Computed values

Within VASP (PBEsol), the 4H polytype of SiC containing 10^20.08 Al dopant atoms/cm³ after growth at 1350 °C in a 10^−1 bar hydrogen ambient with anion share 1 (remark: hydrogen from H2 or its compound with the anion, whichever gives it the lower chemical potential) is found to have a decimal logarithm of the hole number density per cubic centimetre of 19.53, an acceptor level measured from the valence-band edge of 0.160 eV, a log₁₀(compensating charge density/cm⁻³) of 15.61 and a supersaturation of the dopant of 0.207 eV.
WS2, doped with 10^20.54 cm⁻³ Ta, grown at 1100 °C with anion share 0.9 was studied in VASP (PBEsol with hybrid band edges), where its decimal logarithm of the hole number density per cubic centimetre equals 20.54, its acceptor level measured from the valence-band edge equals 0.203 eV and its supersaturation of the dopant equals 0.104 eV.
Be-doped GaP (10^19 cm⁻³) grown at 900 °C with an anion share of 0.5 was studied in VASP (PBEsol with hybrid band edges), where its decimal logarithm of the hole number density per cubic centimetre equals 18.96, its acceptor level measured from the valence-band edge equals 0.0392 eV, its log₁₀(compensating charge density/cm⁻³) equals 17.6 and its supersaturation of the dopant equals -0.161 eV.
B-doped 4H-SiC (10^18.85 cm⁻³) grown at 2000 °C with an anion share of 1 was studied in VASP (PBEsol), where its decimal logarithm of the hole number density per cubic centimetre equals 18.10, its log₁₀(compensating charge density/cm⁻³) equals 14.75 and its supersaturation of the dopant equals -0.646 eV.
Within VASP (PBEsol), Mg-doped GaSb (10^19 cm⁻³) grown at 650 °C with an anion share of 0.3 is found to have a decimal logarithm of the hole number density per cubic centimetre of 19.63, an acceptor level measured from the valence-band edge of 0.0102 eV, a log₁₀(compensating charge density/cm⁻³) of 14.98 and a supersaturation of the dopant of -0.227 eV.
Be-doped BAs (10^17.9 cm⁻³) grown at 700 °C with an anion share of 0.9 was studied in VASP (PBEsol), where its decimal logarithm of the hole number density per cubic centimetre equals 17.77, its log10 dopant solubility [cm^-3] equals 19.44 and its supersaturation of the dopant equals -0.519 eV.
Within VASP (PBEsol), Na-doped SnS (10^18.63 cm⁻³) grown at 300 °C with an anion share of 1 is found to have a decimal logarithm of the hole number density per cubic centimetre of 19.02 and a supersaturation of the dopant of -0.330 eV.
Mg-doped GaAs (10^17.55 cm⁻³) grown at 700 °C with an anion share of 0.5 was studied in HSE (33% exact exchange) defect energies in mass action, where its decimal logarithm of the hole number density per cubic centimetre equals 17.50 and its supersaturation of the dopant equals -0.338 eV.
InP, doped with 10^16.72 cm⁻³ Zn, grown at 1000 °C with anion share 0.48 was studied in VASP (PBEsol with hybrid band edges), where its decimal logarithm of the hole number density per cubic centimetre equals 16.70, its acceptor level measured from the valence-band edge equals 0.0341 eV and its supersaturation of the dopant equals -1.03 eV.
Within VASP (PBEsol with hybrid band edges), diamond (C) synthesized at 1410 °C with boron doping at a level of 10^18.25 cm⁻³ is found to have a decimal logarithm of the hole number density per cubic centimetre of 15.87, a log10 dopant solubility [cm^-3] of 19.16 and a supersaturation of the dopant of -0.531 eV.
Within our DFT code (r2SCAN), ZnSe, doped with 10^19.5 cm⁻³ Li, grown at 800 °C with anion share 1 is found to have a decimal logarithm of the hole number density per cubic centimetre of 19.48, an acceptor level measured from the valence-band edge of 0.0820 eV and a supersaturation of the dopant of -0.191 eV.
GaAs, doped with 10^16.3 cm⁻³ Zn, grown at 850 °C with anion share 0.3 was studied in VASP (PBEsol), where its decimal logarithm of the hole number density per cubic centimetre equals 16.68, its log₁₀(compensating charge density/cm⁻³) equals 12.56, its log10 dopant solubility [cm^-3] equals 20.49 and its supersaturation of the dopant equals -1.39 eV.
Ga-doped Ge with a doping level of 10^19 cm⁻³ and a growth temperature of 1000 °C was studied in VASP (PBEsol with hybrid band edges), where its decimal logarithm of the hole number density per cubic centimetre equals 19.00 and its supersaturation of the dopant equals -0.996 eV.
Within our DFT code (r2SCAN), InP doped to 10^18 cm⁻³ with magnesium, grown at 600 °C in 10^−4 bar of hydrogen with the anion chemical potential a fraction 0 of the way from the anion-poor to the anion-rich limit, and subsequently annealed at 600 °C is found to have a decimal logarithm of the hole number density per cubic centimetre of 17.82, an acceptor level measured from the valence-band edge of 0.0331 eV, a log₁₀(compensating charge density/cm⁻³) of 16.97 and a supersaturation of the dopant of -0.0787 eV.
B-doped Si with a doping level of 10^17.9 cm⁻³ and a growth temperature of 750 °C was studied in VASP (PBEsol), where its decimal logarithm of the hole number density per cubic centimetre equals 17.86, its acceptor level measured from the valence-band edge equals 0.0263 eV, its log10 dopant solubility [cm^-3] equals 19.32 and its supersaturation of the dopant equals -0.362 eV.
Within HSE (33% exact exchange) defect energies in mass action, Zn-doped AlSb (10^19 cm⁻³) grown at 700 °C with an anion share of 0.6 is found to have a decimal logarithm of the hole number density per cubic centimetre of 19.00 and a supersaturation of the dopant of -0.414 eV.